| compound | case | functional | remark | result |
|---|---|---|---|---|
| a-GaZnO (Ga:Zn = 5:1) | O atom (bonded to 3 Ga at 1.85 to 1.91 Å) (the lower in coupling of 2 such), pristine structure from quench run 5 | HSE06 on r2SCAN geometries | such values missed their lab check; a learned potential made the glass | quadrupole coupling C_Q of ¹⁷O 5.88 MHz |
| amorphous InGaZnO_x (In/Ga/Zn molar ratio 3/1/1) | O atom (bonded to 3 In and 1 Zn; 3.97 Å from the defect) at an O vacancy holding one H (charge +1; as H on metal; the missing O was bonded to 3 In; nearest metals In at 2.0 Å, In at 2.1 Å, In at 2.3 Å, Zn at 2.8 Å and Ga at 3.3 Å) | HSE06 on r2SCAN geometries | such values missed their lab check; a learned potential made the glass; includes a lasting rearrangement of the glass | quadrupole coupling C_Q of ¹⁷O 1.62 MHz |
| amorphous InGaZnO_x (In/Ga/Zn molar ratio 1/1/4) | O atom (bonded to 2 In, 1 Ga and 1 Zn; 2.89 Å from the defect) at an O vacancy with one H 3.6 Å away (charge -1; as H on metal; the missing O was bonded to 2 In and 2 Zn; the metals nearest to the vacant site are In at 1.8 Å, In at 2.1 Å, Zn at 2.3 Å, Zn at 2.4 Å and In at 3.5 Å) | r²SCAN | such values missed their lab check; a learned potential made the glass; it may ionize in a larger cell; metals trap two of the electrons, and in HSE06 such forms are almost never as stable as charge +1 | quadrupole coupling C_Q of ¹⁷O -1.80 MHz; field-gradient asymmetry η 0.45 |
| amorphous InGaZnO_x (In/Ga/Zn molar ratio 2/1/3) | O atom (bonded to 1 In and 3 Zn; 3.72 Å from the defect) at interstitial H (charge -1; as H on metal; nearest metals Zn at 1.7 Å, In at 1.9 Å, Zn at 2.9 Å, Zn at 3.4 Å and Ga at 3.5 Å) | HSE06 on r2SCAN geometries | such values missed their lab check; a learned potential made the glass; usually not the lowest form at this charge; includes a lasting rearrangement of the glass | quadrupole coupling C_Q of ¹⁷O -2.09 MHz |
| amorphous In-Ga-Zn oxide (In:Ga:Zn = 4:1:1) | O atom (bonded to 3 In and 1 Zn; 2.37 Å from the defect) at an O vacancy holding two H (charge 0; as two H on metals; the missing O was bonded to 3 In; nearest metals In at 2.1 Å, In at 2.2 Å, In at 2.2 Å, In at 3.0 Å and In at 3.4 Å) | r²SCAN | such values missed their lab check; a learned potential made the glass; the sign means little, as η is near 1 | quadrupole coupling C_Q of ¹⁷O 2.45 MHz; field-gradient asymmetry η 0.93 |
| amorphous InGaZnO_x (In/Ga/Zn molar ratio 1/4/1) | O atom (bonded to 3 Ga; 3.02 Å from the defect) at an O vacancy holding one H (charge -1; as H on metal; the missing O was bonded to 3 Ga; nearest metals Ga at 1.5 Å, Ga at 2.1 Å, Ga at 2.4 Å, Ga at 3.7 Å and Ga at 3.8 Å) | r²SCAN | such values missed their lab check; a learned potential made the glass; metals trap two of the electrons, and in HSE06 such forms are almost never as stable as charge +1 | quadrupole coupling C_Q of ¹⁷O 5.97 MHz; field-gradient asymmetry η 0.56 |
| amorphous InGaZnO_x (In/Ga/Zn molar ratio 1/1/2) | O atom (bonded to 1 In, 1 Ga and 2 Zn at 1.84 to 2.21 Å), pristine structure from quench run 8 | r²SCAN | such values missed their lab check; a learned potential made the glass | quadrupole coupling C_Q of ¹⁷O 3.80 MHz; field-gradient asymmetry η 0.68 |
| a-InGaO (In:Ga = 1:2) | O atom (bonded to 2 In and 1 Ga; 3.20 Å from the defect) at interstitial H (charge -1; as H on metal; nearest metals Ga at 1.7 Å, In at 1.9 Å, In at 2.4 Å, Ga at 2.9 Å and Ga at 3.4 Å) | r²SCAN | such values missed their lab check; a learned potential made the glass; usually not the lowest form at this charge | quadrupole coupling C_Q of ¹⁷O 3.97 MHz; field-gradient asymmetry η 0.57 |